First-principles data

Q: What does GGA-PBEsol give for a Cd dopant on a vanadium site in Mg$_2$VO$_4$ [Fd$\bar{3}$m] (1 in every 4 substituted)?
A: The unit-cell parameter a is 8.461 Å, the mean dopant–neighbour distance over the 4 closest atoms is 2.115 Å and the relative change in volume per atom is 4.899 %.

Q: What does HISS give for a Sb dopant on a Pt site in a sheet of MnPt$_3$O$_8$ (1 in every 9 substituted) (remark: doubtful: the cell may not be fully relaxed)?
A: The IP is 7.91 eV.